DFT results

a freestanding (100)-oriented Hf0.5Zr0.5O2 thin film 6 cation layers thick, cut from the ferroelectric orthorhombic Pca2_1 phase (polar axis c, Hf and Zr in alternate planes, 1×2 cell, bare, doped with 1 Ti for Hf per 51 Å² cell, dopants in the outermost cation layer at the face with the lower vacuum level before doping) was studied in r²SCAN on r²SCAN+rVV10 geometries (remark: not checked against measurements), where its energy of solution of rutile TiO2 with formation of monoclinic HfO2 equals -0.647 eV per Ti and its doping-induced change in the work function difference between faces (initially higher vacuum-level face minus initially lower) equals -0.85 eV.

A Ti atom (in Cl3Ti; bonded to 3 Cl, and to 2 O and Ru of the surface) of the adsorbed product of the step TiCl4 → TiCl3* + Cl* on Ru(0001)-p(2×2)-O (θ = 1/4, hcp sites) (adsorbed at a surface density of 0.99 × 10¹⁴ per cm²) was studied in PBEsol ΔSCF on r²SCAN+rVV10 geometries (remark: not checked against measurements; the product may have lower forms; less sure for a transition metal in a compound), where its XPS chemical shift of Ti 2p3/2 vs. Ti bonded to 4 Cl in TiCl4(g) (adsorbate-free surface work function added) equals -3.87 eV.

F transfer from adsorbed SiCl2F to the Mo/Si-terminated tetragonal MoSi2(110) surface to give SiCl2* and F* was studied in harmonic transition-state theory on optB88-vdW//rev-vdW-DF2 (remark: the same calculation in rev-vdW-DF2 missed its lab check on barriers; no saddle was found on the path), where its log10 of the forward rate constant in s⁻¹ at 200 °C equals 6.5, its log10 of the forward rate constant in s⁻¹ at 300 °C equals 7.8, its log10 of the forward rate constant in s⁻¹ at 400 °C equals 8.7 and its log10 of the backward rate constant in site⁻¹ s⁻¹ at 300 °C and unit coverages equals 12.8.

The reaction O-H* + GaEt3 → O-GaEt2* + C2H6 (first ligand exchange) on hydroxylated monoclinic-phase HfO2 (-111), OH site density 2.3 per nm² terminal plus 2.3 per nm² bridging (1.31 nm² simulation cell) was studied in r²SCAN+rVV10 (remark: other bonds change too), where its product-state bond length of the newly formed Ga–O bond equals 1.92 angstrom.

Within detailed balance with unit sticking on rev-vdW-DF2, I2 adsorbed on the Si-terminated CoSi2(111) surface (remark: this method missed its lab check on binding energies; some starts fell apart, so it may be short-lived) is found to have a base-10 logarithm of the desorption rate constant in s⁻¹ at 200 °C of 4.1, a base-10 logarithm of the desorption rate constant in s⁻¹ at 300 °C of 6.0 and a base-10 logarithm of the desorption rate constant in s⁻¹ at 400 °C of 7.4.

A zinc atom occupying a zirconium lattice site in monoclinic zirconia was studied in DD-RSH-CAM, where its transition level (0/-2) above Ev equals 2.08 eV and its transition level (0/-2) below Ec equals 4.21 eV.

gaseous AsCl2(OtBu) (name: (tert-butoxy)dichloroarsine) was studied in B2GP-PLYP-D3(BJ)//ωB97X-D3(BJ) (remark: not checked against measurements), where its IP_vert equals 10.17 eV, its AEA equals 1.42 eV and its E(neutral) − E(anion) at the anion's equilibrium geometry equals 3.29 eV.

Within HSE06 on r²SCAN geometries, the antiphase boundary with (110) as its boundary plane in gallium arsenide (F-43m) (translated parallel to the fault from the ideal position, 10×10²⁰ conduction electrons per cm³) (remark: not checked against measurements; the cell has little or no gap) is found to have a fault energy per unit area of 457 mJ/m².

Within r²SCAN+rVV10, the reaction Si-O + H2O → Si-OH + H-O of one molecule with one Si-O bond in Hf2Si2O5N2 (amorphous) (product state for one representative 1.59 Å bond, attacked Si coordinated to 3 O and 1 N, leaving O coordinated to 2 Si at 171° to that bond) (remark: a learned potential made the glass; other bonds change too; the attacked bond doesn't fully break) is found to have an interatomic distance from the attacked Si center to the leaving-group O of 1.85 angstrom, a Si(attacked)–O(molecule) distance of 1.86 angstrom, an O(molecule)–H(transferred) distance of 3.39 angstrom and an O(leaving)–H(transferred) distance of 1.01 angstrom.

Within ωB97M-V/SMD//B3LYP-D4 with no outer waters, [Sn(OH)2(H2O)] dissolved in water (distorted trigonal pyramidal, singlet) is found to have an intrinsic atomic orbital (IAO) charge of the Sn atom of 1.11 e, an IAO group charge averaged over the hydroxide ligands of -0.62 e, an intrinsic atomic orbital (IAO) charge of the aqua ligand of 0.14 e and a most positive H atomic charge (IAO) of 0.431 e.

Within PBEsol on r²SCAN geometries, Rh on Ta's site in amorphous Ta50Si20N30 (mean over sites) (remark: not checked against measurements; a learned potential made the glass; sites were chosen for an easy hop of the host's atom) is found to have a solute–vacancy binding energy for an adjacent Ta vacancy (positive = attraction) of 0.03 eV, a ΔE‡ for the hop into a neighboring Ta vacancy of 1.00 eV and a ΔEa vs Ta self-diffusion, vacancy hop (barrier difference − binding) of -0.76 eV.

Interstitial Cu in TiN (Fm-3m) was studied in r2SCAN (remark: not checked against measurements), where its solution energy of Cu relative to bulk Cu equals 7.73 eV.

a single W atom adsorbed at the B step edge (triangular microfacet) of Au(111) was studied in r²SCAN+rVV10 (remark: this method missed its lab check on barriers; it may sink or react before it hops), where its upper-terrace diffusion barrier (hopping) equals 0.132 eV.

Within r2SCAN, gadolinium–gallium co-doped tetragonal ZrO2 (P42/nmc), on 6.25% and 6.25% of cation sites respectively, with 3.12% of O sites vacant as compensation (cell and ions relaxed to zero stress, single Zr28Gd2Ga2O62 SQS cell) (remark: not checked against measurements) is found to have an average high-frequency dielectric constant ε∞ of 4.95.

the Se + Te system (two neutral atoms in free space) (lowest electronic state found, classical scattering, repulsive part of the potential, vs. center-of-mass energy) was studied in scalar-relativistic PBE0 (remark: not checked against measurements), where its σMT(E = 100 eV) equals 5.03 Å², its σMT(E = 300 eV) equals 3.15 Å², its σMT(E = 1000 eV) equals 1.75 Å² and its σMT(E = 3000 eV) equals 0.913 Å².

GaAs:Sn (F-43m, N_Sn = 3.4×10²⁰ cm⁻³, 1.56% of Ga sites) (neutral dopants in a periodic supercell, undoped r2SCAN lattice parameters, without SOC) was studied in TASK on r²SCAN geometries (remark: not checked against measurements), where its Fermi energy referenced to the CBM (RBA, dopant-free host, same electron density) equals 0.539 eV and its Fermi-level DOS of the undoped crystal in the rigid-band approximation (RBA) at the same electron density n equals 2.5e+21 per eV per cm³.

La on C's site in C (Fd-3m) was studied in HSE06, where its shortest La–C bond length, q = +2 equals 1.90 angstrom, its La displacement from the ideal lattice site, charge state +2 equals 0.31 angstrom, its shortest La–C bond length, q = +1 equals 1.88 angstrom, its La displacement from the ideal lattice site, charge state +1 equals 0.34 angstrom, its shortest La–C bond length, q = 0 equals 1.95 angstrom and its La displacement from the ideal lattice site, charge state 0 equals 0.22 angstrom.

The reaction MoO2Cl2 → MoO2Cl* + Cl* (dissociative adsorption) on bare GaN(10-10) surface (0.99 nm² simulation cell) was studied in r²SCAN+rVV10 (remark: the saddle covers only a later part of the step; the saddle may be that of another motion), where its Bader charge on the reacting Ga atom in the transition state equals 1.68 e, its Bader charge on the reacting N atom in the transition state equals -1.60 e, its Bader charge on the reacting Mo atom in the transition state equals 2.47 e and its Bader charge on the reacting Cl atom in the transition state equals -0.61 e.

Within r2SCAN, chlorine at the symmetric [1-10] tilt boundary Σ3 (112) of fcc copper (substitutional solute on the Cu site, 1.6 atoms nm⁻²) is found to have a shortest Cl–Cu interatomic distance of 2.40 angstrom, a Bader charge on the chlorine solute of -0.61 e and an additional expansion perpendicular to the boundary plane vs. the clean boundary of 0.22 angstrom.

the O + Hf system (two neutral atoms in free space) (pair energy minus the sum of the isolated-atom energies, lowest state found) was studied in scalar-relativistic CCSD(T) (remark: not checked against measurements; lacks spin-orbit coupling, which matters here), where its V(r = 1.4 Å) equals -3.882 eV and its V(r = 1.5 Å) equals -6.718 eV.

the cobalt monosilicide(310) surface (P2_13) (outer planes as cut: Si/Co/Si/Co at depths of 0.0/0.1/0.4/0.6 Å) was studied in rev-vdW-DF2 (remark: not checked against measurements), where its surface formation energy equals 2.6 J/m^2.

Within PBEsol ΔSCF on r²SCAN geometries, the hydrogen-magnesium pair (H(i)–Mg(Al)) in 2H-aluminum nitride (charge 0, atom: Mg with 4 N at 2.01 to 2.13 Å, part of the defect) (remark: such values missed their lab check, which had only other elements; the frozen core may make Mg's shifts 10 to 20% too large) is found to have a Mg 2p core-level binding energy shift relative to substitutional Mg on the Al site in charge state -1 of 1.23 eV.

Randomly located silicon vacancy defects (V_Si) in nickel monosilicide (Pnma) (3.1 defects per 100 lattice sites, i.e. 6% of the Si sublattice) was studied in PBEsol (remark: a cell changed shape, which a film might not allow), where its shortest Si–Si distance equals 2.48 angstrom, its minimum Si–Ni nearest-neighbor distance equals 2.20 angstrom and its shortest Ni–Ni distance equals 2.53 angstrom.

Within LAK on r²SCAN geometries, an O atom (bonded to 2 In and 2 Ga; 3.65 Å from the defect) at interstitial H (charge +1; as a hydroxyl; nearest metals In at 2.5 Å, In at 2.7 Å, Ga at 3.0 Å, In at 3.2 Å and In at 3.3 Å) in amorphous In-Ga-Zn oxide (In:Ga:Zn = 1:4:1) (remark: such values missed their lab check; a learned potential made the glass) is found to have a nuclear quadrupole coupling constant C_Q of ¹⁷O of -2.48 MHz.